Calculated properties

alpha-Al2O3 [R-3c], pair made of a substitutional Ga impurity at the Al site and a substitutional Cl impurity at the O site, energetically preferred configuration in each charge state by HSE06 (remark: the supercell may bias an open shell's anisotropy; a charge isn't stable at this strain; not checked against measurements) => transition level above the valence band top at a hydrostatic volume change of -1.5% (+2/+1) -0.030 eV, transition level above the valence band top at -2% biaxial strain in the (001) plane (+2/+1) -0.147 eV